DFT results

- tetragonal P42/nmc Hf<sub>0.5</sub>Zr<sub>0.5</sub>O<sub>2</sub> with La substituting 6.25% of the cation sites and H substituting 3.12% of the anion sites, stress-free, one quasi-random Hf15Zr15La2O62H2 cell: r²SCAN+rVV10 density 8.124 g/cm³, effective frequency of the polar phonons 164 cm-1
- La,H-codoped monoclinic Hf<sub>0.5</sub>Zr<sub>0.5</sub>O<sub>2</sub> (P21/c) with La on 3.12% of cation sites and H on 1.56% of anion sites, stress-free, one quasi-random Zr16Hf15LaO63H cell: r²SCAN+rVV10 density 7.850 g/cm³, effective frequency of the polar phonons 345 cm-1
- (La, P)-codoped t-Hf<sub>0.5</sub>Zr<sub>0.5</sub>O<sub>2</sub> (P42/nmc) with dopants on 9.38% and 9.38% of cation sites, respectively, stress-free, one quasi-random Hf13Zr13La3P3O64 cell: r²SCAN+rVV10 (remark: the tetragonal cell is distorted, and is tetragonal only on average) density 7.591 g/cm³, effective frequency of the polar phonons 241 cm-1
- cubic hafnium(III) nitride (space group #225), F randomly substituted for N, 12.0 per 100 lattice sites, or 24% of the N sites: PBEsol (remark: the lattice partly rebuilt itself on relaxing; a cell changed shape, which a film might not allow) density 13.3 g/cm³, (V − V<sub>perfect</sub>)/V<sub>perfect</sub> at equal number of lattice sites (uncertainty ≥ 0.5 pp) 7.2 %